Simulation summary

When an O atom (bonded to 2 In and 1 Ga at 1.83 to 2.18 Å) in amorphous InGaZnO4 with a low mass density of 5.24 g cm⁻³ (defect-free, melt-quenched sample 4) is calculated with DFT (r2SCAN) (remark: such values missed their lab check; a learned potential made the glass), the ¹⁷O quadrupole coupling constant (C_Q) is 5.23 MHz and the EFG tensor asymmetry is 0.06.
When an O atom (bonded to 4 In; 3.41 Å from the defect) at an O vacancy (charge 0; the missing O was bonded to 2 In and 1 Ga; nearest metals In at 1.5 Å, In at 1.8 Å, Ga at 1.9 Å, Ga at 3.5 Å and In at 3.6 Å) in amorphous indium-gallium oxide (2:1 In:Ga) is calculated with LAK on r2SCAN geometries (remark: such values missed their lab check; a learned potential made the glass), the ¹⁷O quadrupole coupling constant (C_Q) is 2.09 MHz.
When vacancy-mediated silicon diffusion on the gallium sublattice in zinc blende GaP (F-43m) (path: the lowest for long-range travel, charge -2) is calculated with hybrid DFT (HSE06) (remark: not checked against measurements), the migration barrier is 2.63 eV, the migration volume ΔV_m = ∂E_m/∂P is -2.1 Å³, the dE_m/dε for in-plane biaxial strain, (001) plane (ε > 0 in tension, min. over orientations) is -45 meV/%, the strain derivative of the migration barrier for biaxial strain in the (001) plane (tensile positive), maximum over orientations is 130 meV/%, the lowest (signed) strain coefficient of the migration energy among orientations, under uniaxial tension along [110] is -30 meV/% and the max. dE_m/dε over orientations (uniaxial stress ∥ [110], tensile ε > 0) is 70 meV/%.
When the ionizing collision of an electron with a free LaCl2(SH) molecule producing LaCl(SH) + Cl⁺ + 2e is calculated with r2SCAN-D4//ωB97X-D3(BJ) (remark: not checked against measurements), the thermochemical threshold E_th(0 K) is 18.33 eV.